We ran PBE0 on a freestanding sheet of orthorhombic Ti$_{4}$N$_{4}$Cl$_{3}$Br in Fmm2 (thickness 1 layer) (remark: doubtful) and found that its ionization energy is 7.5 eV.

When the (010) surface plane of orthorhombic silver copper sulfide (AgCuS) in Cmcm (film thickness 6.7 Å) is calculated with DFT-LDA, the ionization energy is 5.1 eV.